r²SCAN gives Ga₃N₂ (space group No. 119) a theoretical density of 6.11 g/cm³, a signed distance to the hull of all other phases (positive above) of 308 meV/atom, an E_coh of 3.83 eV atom⁻¹ and an electronic DOS g(EF) of 0.17 per eV per atom.
r²SCAN predicts that CuSiO (space group No. 2) has a theoretical density of 4.38 g/cm³, a signed distance to the hull of all other phases (positive above) of 92 meV/atom, an E_coh of 5.25 eV atom⁻¹ and an electronic DOS g(EF) of 0.09 per eV per atom.
r²SCAN predicts that AgPt₃O (space group No. 47) has a theoretical density of 15.76 g/cm³, a signed distance to the hull of all other phases (positive above) of 123 meV/atom, an E_coh of 4.66 eV atom⁻¹ and an electronic DOS g(EF) of 1.08 per eV per atom.
r²SCAN gives Co₄Nb₅Ge (space group No. 13) a theoretical density of 8.93 g/cm³, a signed distance to the hull of all other phases (positive above) of 52 meV/atom, an E_coh of 5.69 eV atom⁻¹ and an electronic DOS g(EF) of 0.78 per eV per atom.
r²SCAN predicts that GaLiNaGe (space group No. 164) has a theoretical density of 3.73 g/cm³, a signed distance to the hull of all other phases (positive above) of 22 meV/atom, an E_coh of 2.62 eV atom⁻¹ and an electronic DOS g(EF) of 0.06 per eV per atom.
r²SCAN predicts that MoZr₃N₅ (space group No. 8) has a theoretical density of 6.92 g/cm³, a signed distance to the hull of all other phases (positive above) of 57 meV/atom, an E_coh of 6.66 eV atom⁻¹ and an electronic DOS g(EF) of 0.16 per eV per atom.
r2SCAN+rVV10 predicts that Ga₂NiSb₃ (space group No. 156) has a theoretical density of 6.34 g/cm³, a signed distance to the hull of all other phases (positive above) of 215 meV/atom, an E_coh of 3.25 eV atom⁻¹ and an electronic DOS g(EF) of 0.36 per eV per atom.
r²SCAN predicts that Hf₃Si₅ (space group No. 187) has a theoretical density of 7.76 g/cm³, a signed distance to the hull of all other phases (positive above) of 298 meV/atom, an E_coh of 5.65 eV atom⁻¹ and an electronic DOS g(EF) of 0.60 per eV per atom.